Computed values

Calculations on an N dangling bond (backed by two Si and one Ga) with O in place of the N near the interface of Si3N4 on the polar faces of Al0.25Ga0.75N (1.4 Å into the amorphous Si3N4 from interface 1, the metal face, (0001), of Al0.25Ga0.75N against Si3N4) with HISS (remark: one site in one model; shallow levels aren't counted; the defect moves or rebonds away from this site; the carrier is trapped on other atoms nearby; its depth differs with its charge) yield a thermodynamically stable charge state for EF at the Al0.25Ga0.75N valence band maximum of 1 e and a charge state with the lowest formation energy for EF at the CBM of Al0.25Ga0.75N of -2 e. With r2SCAN, we obtain for gallium on the silicon site near the interface of SiO2 on polar-face Al0.25Ga0.75N (6.0 Å into the amorphous SiO2 from interface 1, the metal face, (0001), of Al0.25Ga0.75N against SiO2, at a site bonded to 4 O) (remark: one site in one model; shallow levels aren't counted; includes a wider rearrangement of the stack) a thermodynamically stable charge state for EF at the Al0.25Ga0.75N valence band maximum of 0.00 e and a charge state with the lowest formation energy for EF at the CBM of Al0.25Ga0.75N of -1 e. With HISS, we obtain for an N dangling bond (backed by three Ga) with added F near the interface of Al2O3 on Al0.25Ga0.75N(0001) (1.2 Å into the Al0.25Ga0.75N from interface 2, the N face, (000-1), of Al0.25Ga0.75N against Al2O3) (remark: one site in one model; shallow levels aren't counted; a lower structure may be missing; the passivant doesn't stay bonded at the defect; the defect moves or rebonds away from this site; its depth differs with its charge) a thermodynamically stable charge state for EF at the Al0.25Ga0.75N valence band maximum of 0.00 e and a charge state with the lowest formation energy for EF at the CBM of Al0.25Ga0.75N of -2 e.